DFT results

- Cu2Pd3O8 [Imm2]: GGA-PBEsol (remark: doubtful: the cell and its end members may not have kept one structure) ΔE_mix vs. F-43m Cu5O8 and F-43m Pd5O8 -55.93 meV/atom